Simulation summary

## Y2Ni6Al3Tl (C2/m)
r²SCAN results
average distance from Al to its 8 nearest neighbors: 2.535 angstrom
average distance from Tl to its 8 nearest neighbors: 2.677 angstrom